First-principles data

When the (110) surface of RuB₂ (#59) (9.7 Å thick film) is calculated with HSE06, the average DOS within approximately ±0.2 eV of the Fermi level is 0.221 states/eV per atom.
We ran SCAN+rVV10 on a nanosheet of Ni₂Al₂Se₅ (#164) (2L) (remark: not the ground state; doubtful) and found that its average DOS within approximately ±0.2 eV of the Fermi level is 0.383 states/eV per atom.
When a (10-10) film of Mn2AlO6 (about 8 Å thick (on the ordered crystal's own axes), with Zn for the outermost Mn) is calculated with r2SCAN, the average DOS within approximately ±0.2 eV of the Fermi level is 0.295 states/eV per atom, the DOS spin polarization near E_F is 93.50 % and the largest single-site spin moment (m_max) is 2.384 Bohr magnetons.
When the (100) surface of LaAg2Al2 (P4/nmm) (11.0 Å film) is calculated with r2SCAN, the average DOS within approximately ±0.2 eV of the Fermi level is 0.666 states/eV per atom.
We ran mBEEF on the (100) surface of BaInGa₂Ge (#5) (7.2 Å thick film) (remark: doubtful) and found that its average DOS within approximately ±0.2 eV of the Fermi level is 0.329 states/eV per atom.
When a (010) film of Sr3Al2Ge2 (about 7 Å thick) is calculated with SOGGA, the average DOS within approximately ±0.2 eV of the Fermi level is 0.621 states/eV per atom.
When Co₃PdNi₂ (#156) is calculated with SOGGA, the average DOS within approximately ±0.2 eV of the Fermi level is 1.108 states/eV per atom, the DOS spin polarization near E_F is -69.79 % and the largest single-site spin moment (m_max) is 1.805 Bohr magnetons.
When RuCrO₄ (#65) is calculated with PBEsol, the average DOS within approximately ±0.2 eV of the Fermi level is 0.586 states/eV per atom, the DOS spin polarization near E_F is 2.14 % and the largest single-site spin moment (m_max) is 1.596 Bohr magnetons.
We ran HSE06 on the (110) surface of Sc3ZnAl2 (P4/mmm) (7.0 Å film) (remark: doubtful) and found that its average DOS within approximately ±0.2 eV of the Fermi level is 0.540 states/eV per atom.
When the (001) surface of SrIr₄Ga₂Ge₄ (#121) (8.9 Å thick film) is calculated with HISS, the average DOS within approximately ±0.2 eV of the Fermi level is 0.326 states/eV per atom.
We ran HSE06 on the (010) surface of MgLa₂Pt₂Al₃ (#8) (10.8 Å thick film) and found that its average DOS within approximately ±0.2 eV of the Fermi level is 0.499 states/eV per atom.
We ran HSE06 on the (100) surface of In₄SnTe₅ (#139) (8.8 Å thick film) and found that its average DOS within approximately ±0.2 eV of the Fermi level is 0.350 states/eV per atom.
We ran PBEsol on the (112̄0) surface of CoNiCuAl₂ (#156) (7.8 Å thick film) and found that its average DOS within approximately ±0.2 eV of the Fermi level is 0.700 states/eV per atom.
When the (010) surface of PtSbSe (#31) (10.3 Å thick film) is calculated with optB88-vdW, the average DOS within approximately ±0.2 eV of the Fermi level is 0.689 states/eV per atom.
When the (100) surface of Ta₅Pt (#12) (4.8 Å thick film) is calculated with HSE06 (remark: doubtful), the average DOS within approximately ±0.2 eV of the Fermi level is 0.717 states/eV per atom.
When the (110) surface of MoMnIrSi (F-43m) (8.4 Å film) is calculated with vdW-DF (remark: doubtful), the average DOS within approximately ±0.2 eV of the Fermi level is 0.695 states/eV per atom, the DOS spin polarization near E_F is 12.66 % and the largest single-site spin moment (m_max) is 3.330 Bohr magnetons.
When the (311) surface of L12 PtCu₃ (5.5 Å thick film) is calculated with PBEsol, the average DOS within approximately ±0.2 eV of the Fermi level is 0.432 states/eV per atom.
When the (001) surface of V₂NiSi₂ (#12) (7.6 Å thick film) is calculated with HSE06, the average DOS within approximately ±0.2 eV of the Fermi level is 0.354 states/eV per atom.
When Sn2Si7C (R3m) is calculated with LDA, the average DOS within approximately ±0.2 eV of the Fermi level is 0.099 states/eV per atom.
When the (110) surface of IrNi4Zn5 (P4/mmm) (4.1 Å film) is calculated with r2SCAN (remark: doubtful), the average DOS within approximately ±0.2 eV of the Fermi level is 0.569 states/eV per atom.
When Y₂SiSe (#166) is calculated with optB86b-vdW, the average DOS within approximately ±0.2 eV of the Fermi level is 0.228 states/eV per atom and the average v_F is 4.606 10⁵ m/s.
We ran HSE06 on MgHfZn (P4/nmm) and found that its average DOS within approximately ±0.2 eV of the Fermi level is 0.415 states/eV per atom.
We ran mBEEF on a (100) thin film of Mo₂CoB₂ (~11 Å thick, outermost Co replaced by Rh) and found that its average DOS within approximately ±0.2 eV of the Fermi level is 0.657 states/eV per atom.
When the (010) surface of Ba₂AgIn₂ (#12) (7.8 Å thick film) is calculated with PBEsol, the average DOS within approximately ±0.2 eV of the Fermi level is 0.674 states/eV per atom.